{"compound": "diamond cubic Si", "space_group": "Fd-3m", "system": "interstitial Au, charge 0, spin 1/2, about Td symmetry, nucleus: Si with 4 Si at 2.35 to 2.36 Å, 4.55 Å from the atom with the most spin, mean of 12 alike", "method": "PBEsol on HSE06 geometries", "remark": "this charge is never the stable one; probably depends on the cell's size; the isotropic part lacks core polarization", "²⁹Si isotropic hyperfine coupling constant [MHz]": -1.07, "silicon-29 dipolar hyperfine coupling constant (A∥ − A_iso)/2 [MHz]": -0.76}